First-principles data

With HSE06 hybrid DFT, we obtain for Co4Mn3Fe (Im-3m) an energy relative to the composition-weighted average of CoFe and CoMn in their Pm3̄m forms of -10.31 meV atom⁻¹, an isotropic Poisson ratio (VRH) of 0.318, a longitudinal wave speed cL in a polycrystal of 4.476 km s⁻¹, a transverse elastic wave velocity in the polycrystal of 2.314 km s⁻¹ and a θD from elastic constants of 327.1 K.